Task: estimate the r2SCAN+rVV10 result for tetragonal Rb4TlSbCl12 (P4/mmm, No. 123).
Answer: calculated electronic band gap 1.10 eV

Q: What does r2SCAN+rVV10 give for a Cl interstitial defect in orthorhombic ordered InAs0.75P0.25 (Pmm2, No. 25) (remark: may include the filling of a band)?
A: The interstitial chlorine binding energy is -1.24 eV.

Q: What does r2SCAN meta-GGA give for orthorhombic Y12Pd5In (Immm, No. 71)?
A: The bulk modulus is 62 GPa.

Q: What does r2SCAN meta-GGA give for a (103) slab of orthorhombic WFeB (Pnma, No. 62)?
A: The surface energy per unit area is 3.34 J/m².

Q: What does HSE06 hybrid DFT give for tetragonal TmAgS2 (I4_1md, No. 109) (remark: 4f levels left out)?
A: The calculated electronic band gap is 1.89 eV.

Task: estimate the r2SCAN meta-GGA result for the (320) surface of ZnHfN2 (Pna21) (remark: may be polar).
Answer: surface energy per unit area 1.96 J/m²

Q: What does r2SCAN meta-GGA give for orthorhombic Rh6In5Ga (Cmmm, No. 65)?
A: The formation energy is -0.53 eV/atom.

Task: estimate the r2SCAN meta-GGA result for tetragonal K3W2N5 (I4_1, No. 80).
Answer: V/N 19.6 Å3/atom

Q: What does r2SCAN meta-GGA give for TlY6S4 (Cmcm)?
A: The bulk modulus is 83 GPa.

Task: estimate the r2SCAN meta-GGA result for ZrVN (P4/nmm).
Answer: shear modulus 145 GPa and Young's modulus of elasticity 360 GPa

Q: What does r2SCAN meta-GGA give for a (01-15) slab of rhombohedral TiNb2C2 (R-3m, No. 166)?
A: The molecular H2O adsorption energy (DFT, r2SCAN) is -0.79 eV.

Q: What does r2SCAN meta-GGA give for interstitial N in Ni5B2 (C2/c)?
A: The interstitial nitrogen binding energy is -1.18 eV, the effective volume of one added nitrogen atom is 6.8 Å³ and the change in the cell's net magnetic moment due to a single nitrogen interstitial is 0.00 μB.

Task: estimate the r2SCAN meta-GGA result for a (101) slab of monoclinic Sn3GeO5 (P2_1, No. 4).
Answer: surface energy per unit area 0.17 J/m²

Q: What does B3LYP give for monoclinic Ba7PdTa16O48 (C2, No. 5) (no spin)?
A: The formation energy is -3.20 eV/atom.

Q: What does r2SCAN meta-GGA give for the (11-23) surface of ScAsO3 (R3c) (remark: perhaps lowered by a distortion)?
A: The surface energy per unit area is 0.19 J/m².

Q: What does r2SCAN+rVV10 give for Sr4Ni (Cmcm)?
A: The shear modulus is 10 GPa and the Young's modulus of elasticity is 25 GPa.

Q: What does r2SCAN meta-GGA give for trigonal CaAu6Bi2 (P3m1, No. 156)?
A: The calculated electronic band gap is 0.00 eV.

Q: What does HSE06 hybrid DFT give for triclinic TlAg15Ga16Se24S8 (P1, No. 1)?
A: The net magnetization is 0.00 Bohr magnetons per atom.

Q: What does r2SCAN meta-GGA give for Hf7IrO16 (P1)?
A: The V/N is 11.2 Å3/atom.

Q: What does r2SCAN meta-GGA give for Hf5N4 (P-3m1)?
A: The shear modulus is 151 GPa and the Young's modulus of elasticity is 376 GPa.

Q: What does r2SCAN meta-GGA give for a (114) slab of orthorhombic V12Ga3Ge (Pmmm, No. 47)?
A: The work function φ is 4.06 eV.

Q: What does HSE06, as a correction to r2SCAN+rVV10 give for the (001) surface of BiGaO3 (Pcca)?
A: The HSE06 ionisation potential (IP) is 7.06 eV and the EA (HSE06) is 3.93 eV.

Task: estimate the HSE06 hybrid DFT result for Sc2SnN (P63/mmc).
Answer: calculated electronic band gap 0.00 eV

Q: What does r2SCAN meta-GGA give for a (30-1) slab of monoclinic HfTa3N6 (P2_1/m, No. 11)?
A: The surface energy per unit area is 1.09 J/m².

Task: estimate the r2SCAN meta-GGA result for tetragonal MnGaSn (I4/mmm, No. 139).
Answer: surface energy of the most stable facet and termination 0.65 J/m² and electron work function for the energetically most favorable surface orientation and termination 4.20 eV

Q: What does r2SCAN meta-GGA give for monoclinic MnRuAs4 (P2/m, No. 10)?
A: The density is 7.31 g/cm^3, the energy relative to competing phases is 44 meV per atom, the crystal binding energy relative to isolated atoms is 3.82 eV/atom and the DOS at E_F is 0.42 per eV per atom.

Q: What does r2SCAN+rVV10 give for monoclinic KAgHfTe3 (P2_1/m, No. 11)?
A: The bulk modulus is 29 GPa.

Task: estimate the r2SCAN+rVV10 result for tetragonal HoCu4Al8 (I4/mmm, No. 139).
Answer: bulk modulus 117 GPa

Q: What does r2SCAN+U give for monoclinic Sr16Ni15FeO48 (Cm, No. 8)?
A: The V/N is 12.1 Å3/atom.

Task: estimate the r2SCANh result for monoclinic Ba16Cu15InO24 (Cm, No. 8).
Answer: calculated E_g (with SOC) 1.65 eV, density 5.07 g/cm^3 and energy relative to competing phases 77 meV per atom

Task: estimate the r2SCAN+rVV10 result for orthorhombic gadolinium oxynitrate (Aem2, No. 39).
Answer: net magnetization 0.00 Bohr magnetons per atom

Q: What does r2SCAN+rVV10 give for cubic MoGe (P2_13, No. 198)?
A: The degree of elongation of the equilibrium particle shape is 1, the particle flatness (Wulff model) is 1, the Wulff area fraction of the main facet family is 45 %, the area-averaged γ of the equilibrium crystal shape (ECS) is 2.077 J/m², the nanoparticle formation energy (size 5 nm) is 0.144 eV/atom and the sphericity Ψ of the equilibrium particle shape is 0.96.